Within B3LYP, the cadmium zinc beryllium oxide Cd₁₁Zn₁₂BeO₂₄ [R3, no. 146] is found to have a calculated band-gap energy of 2.00 eV. Hf₃Si₂₁N₃₂ [P6̄, no. 174] was studied in r2SCAN, where its calculated band-gap energy equals 2.20 eV. Within HSE06, PbBi₆O₄(PO₄)₄ [P1̄, no. 2] is found to have a calculated band-gap energy of 4.77 eV. Ag₃₂Cu₁₅Ge₂O₄(PO₄)₁₅ [P1, no. 1] was studied in HSE06, where its calculated band-gap energy equals 0.90 eV.